Calculated properties

Calculations on the gas-phase ion-pair formation e⁻ + Si(NMe2)2(OiPr) → Si(NMe2)(OiPr)⁺ + NMe2⁻ + e⁻ with PBE0-D3(BJ)//ωB97X-D3(BJ) (remark: not checked against measurements) yield a 0 K thermochemical limit for the reaction of 9.23 eV.
With PBEsol, we obtain for randomly placed H atoms on N sites in TiN [Fm-3m] (2.9 per 100 lattice sites, or 6% of the N sites) a DOS at EF of 0.40 states/(eV atom).
With HSE06 on r²SCAN+rVV10 geometries, we obtain for a slab model of the tetragonal HfO2 (001) surface (P42/nmc, free-standing, 3 cation layers) (Miller indices referred to a 3.6 × 3.6 × 5.2 Å cell, clean surface, symmetry-constrained) (remark: not checked against measurements) a bulk energy difference ΔE, parent phase minus monoclinic (P21/c) phase of 154.7 meV per cation.
With PBE0-D3(BJ)//ωB97X-D3(BJ), we obtain for an intermediate of the gas-phase ligand exchange Rh(C2H4)2Cp + AlCl3 → Rh(C2H4)2Cl + AlCpCl2 (singlet state, after bond formation but before bond cleavage) (remark: not checked against measurements) an enthalpy relative to the separated reactants at 298 K of -24.4 kJ/mol.
With rev-vdW-DF2, we obtain for CH3C adlayer on Al-terminated RuAl(100) (in-plane cell area 1.07 nm²) a Φ(θ = 4.7 nm⁻²) of 3.47 eV, an average net Bader charge on each adsorbate at 4.7 nm^-2 of -1.74 e, a Φ(θ = 5.6 nm⁻²) of 3.43 eV, an average net Bader charge on each adsorbate at 5.6 nm^-2 of -1.72 e, a Φ(θ = 6.5 nm⁻²) of 3.73 eV and an average net Bader charge on each adsorbate at 6.5 nm^-2 of -1.71 e.
Calculations on the etch step (*Si)(*SiH)2SiH + MeOH(g) → (*Si)(*SiH)2Si(OCH3) + H2(g) (MeOH replacing H) on slab of Si(110) whose top-layer atoms are each capped with one H (simulation cell of 1.25 nm²) with transition-state theory on r²SCAN+rVV10 (remark: this method missed its lab check on barriers) yield a base-10 logarithm of the reaction rate in s⁻¹ per unoccupied site, starting from the gaseous reactant at 1 Torr and 25 °C of -19.2, a base-10 logarithm of the reaction rate in s⁻¹ per unoccupied site, starting from the gaseous reactant at 1 Torr and 250 °C of -10.2, a base-10 logarithm of the reaction rate in s⁻¹ per unoccupied site, starting from the gaseous reactant at 1 Torr and 600 °C of -5.2, a common logarithm of the rate coefficient in s⁻¹ for crossing the barrier from the adsorbed state at 25 °C of -12.4 and a common logarithm of the rate coefficient in s⁻¹ for crossing the barrier from the adsorbed state at 250 °C of -2.2.
With r²SCAN+rVV10, we obtain for Zn/Ta co-substituted wurtzite AlN with cation-site fractions of 25% Zn and 12.5% Ta (zero external stress, random alloy modelled by one Al30Zn12Ta6N48 SQS) a volumetric mass density of 5.193 g/cm³, an effective polar phonon frequency perpendicular to the c axis of 589 cm⁻¹ and a c-axis effective polar phonon wavenumber of 521 cm⁻¹.
Calculations on a surface Rh atom (bonded to 9 Rh, and to Cl and Zr of the adsorbate; 0.1 Å above the adsorbate-free surface's top heavy atom; one of 3 alike) beside intact adsorbed ZrCl4 on pristine Rh(111) (adsorbate coverage of 1.01 per nm²) with RPBE ΔSCF on r²SCAN+rVV10 geometries (remark: its lab check passed, but had no case like this) yield a binding energy of the Rh 3d5/2 photoemission line (zero at the Fermi level, calibrated using one measured line) of 306.91 eV and a Rh 3d5/2 relative binding energy (substrate line set to zero) of -0.31 eV.